Computed values

rev-vdW-DF2 predicts that an ordered monolayer of the silanetriol C6H7F9O3Si (O-H* + R-Si(OH)3 → O-Si(OH)2R* + H2O, R = 1H,1H,2H,2H-perfluorohexyl) on α-Al2O3(0001) (hydroxylated, 15.3 μ-OH/nm²) (3.41 molecules/nm², 2 per cell) (remark: not checked against measurements; the silanes aren't cross-linked) has a grafting energy per molecule from the vapour onto the ungrafted surface (favourable when negative) of -0.80 eV and a reaction energy per unit area relative to the uncoated surface and gas-phase molecules (negative = favorable) of -2.7 eV/nm². r2SCAN predicts that interstitial Ru at the full screw dislocation core in Si in Fd-3m (Burgers vector 1/2⟨110⟩, line along ⟨110⟩, core structure: glide set, reconstructed with a double period, one defect per 15.4 Å of line) (remark: this method missed its lab check) has a binding energy to the dislocation in charge state 0 (positive = attractive) of 0.97 eV. RPBE//r²SCAN+rVV10 gives the reaction B(CH3)3(g) → B(CH3)2* + CH3* (dissociative adsorption; B(CH3)2 goes to the Ge rest atom and CH3 to the Ge adatom) at an adatom and the nearest rest atom (bare Ge and bare Ge) on unpassivated Ge(111)-2×2 surface with germanium adatoms (in-plane supercell area 1.66 nm²) (remark: r2SCAN+rVV10 missed its lab check on barriers) an activation barrier from the adsorbed state of 1.21 eV, a transition state energy with respect to the isolated reactants of 1.61 eV, a reverse activation barrier Ea(rev) of 1.32 eV and a ΔE‡_overall, largest rise from any state to a subsequent one of 1.61 eV. r²SCAN ΔSCF predicts that an In atom (neighbours O at 2.07, 2.07, 2.07, 2.11 and 2.34 Å; nearest metal Ga at 3.09 Å) in amorphous In-Ga oxide (In:Ga = 2:1) (defect-free, quenched sample 6) (remark: not checked against measurements; a learned potential made the glass) has an In 3d core-level shift (CLS) from the mean In binding energy in the pristine film of -0.02 eV. TASK predicts that a regular Si-Si bond near the Si4O5N2/Si(001) interface with an S atom added (z = 0.1 Å into amorphous Si4O5N2, with z = 0 at interface 2) (remark: one site in one model; one charge is only metastable; the passivant doesn't stay bonded at the defect; includes a wider rearrangement of the stack; the same calculation in HSE06 missed its lab check) has a thermodynamic charge-state transition energy (0/-1) from the top of the silicon valence band of 2.07 eV and a thermodynamic charge-state transition energy (0/-2) from the top of the silicon valence band of 1.49 eV. B2GP-PLYP-D3(BJ)//ωB97X-D3(BJ) predicts that the gas-phase dissociative electron attachment e⁻ + W(CO)5(SMe2) → W(CO)5⁻ + Me2S (remark: not checked against measurements) has a thermodynamic energy threshold E_thr at 0 K of -0.33 eV. HSE06 on r²SCAN geometries gives an O atom (bonded to 2 In and 1 Zn; 3.98 Å from the defect) at an O vacancy with one H 2.2 Å away (charge -1; as H on metal; the missing O was bonded to 2 In and 1 Zn; the metals nearest to the vacant site are In at 1.6 Å, Zn at 1.7 Å, In at 2.4 Å, Ga at 3.3 Å and In at 3.5 Å) in amorphous In-Ga-Zn oxide (In:Ga:Zn = 3:1:1) (remark: such values missed their lab check; a learned potential made the glass; it may ionize in a larger cell; metals trap two of the electrons, and in HSE06 such forms are almost never as stable as charge +1) a ¹⁷O quadrupolar coupling constant C_Q of 3.89 MHz. r²SCAN with HSE06 band edges predicts that Ni on Al's site in InAl3P4 in P-43m (an ordered alloy) (remark: this method missed its lab check on levels) has a zero-phonon line for electron capture in charge state 0 of 1.40 eV, a Franck-Condon shift dFC for capture of an electron by a center of charge 0 of 0.21 eV, an avg. phonon energy (e⁻ capture at q = 0) of 31 meV, a Huang–Rhys factor (lower bound) for electron capture in the 0 charge state of 6.8, a classical ΔEb for nonradiative electron capture at charge 0 of 1.67 eV and a FWHM at 300 K of the luminescence from electron capture by a centre of charge 0 of 0.26 eV. r²SCAN on HSE06 geometries gives C on O's site next to F on O's site in HfO2 in Pca21 (charge +2, spin 1/2, on the O site with 3 Hf at a mean 2.10 Å and the O site with 3 Hf at a mean 2.10 Å, about C1 symmetry, nucleus: F with 3 Hf at 2.15 to 2.43 Å, part of the defect, 2.76 Å from the atom with the most spin) (remark: the electron may be partly the host's own) a N↑ − N↓ in the atom's Voronoi cell of 0.018 electrons. r²SCAN+rVV10 gives the band of the bend of OH bonded to Si (mixed with the Si-O stretch of OH bonded to Si; motion of the slab's own bonds; 4 modes per cell) at the reacting site before the step O-H* + RuCpEt(CO)2 → O-Ru(C5H5)(CO)2* + C2H6 on hydroxylated α-cristobalite SiO2(101) (single silanols, 4.9 OH/nm²) (1.6 nm² per periodic cell) a fraction of the band's vibrational character from the assigned motion of 61 %. HSE06 predicts that Hf on Al's site next to Si on Al's site in wurtzite AlN in P63mc (charge +1, spin 1/2, about C1 symmetry, nucleus: Al with 4 N at 1.86 to 1.94 Å, 2.94 Å from the atom with the most spin) (remark: sensitive to the k-mesh; the isotropic part lacks core polarization) has a ²⁷Al Fermi contact coupling A_iso of -4.55 MHz and a ²⁷Al dipolar hyperfine coupling b (A∥ = a_iso + 2b) of 2.77 MHz. LAK on r²SCAN geometries gives an O atom (bonded to 4 Zn; 2.88 Å from the defect) at an O vacancy (charge +2; the missing O was bonded to 1 Ga and 3 Zn; nearest metals Zn at 2.0 Å, Zn at 2.5 Å, Zn at 2.8 Å, Zn at 2.8 Å and Ga at 3.0 Å) in amorphous multicomponent oxide with In, Ga and Zn cations in a mole ratio of 1:3:6 (remark: such values missed their lab check; a learned potential made the glass; includes a lasting rearrangement of the glass) a ¹⁷O quadrupolar coupling constant C_Q of -3.18 MHz.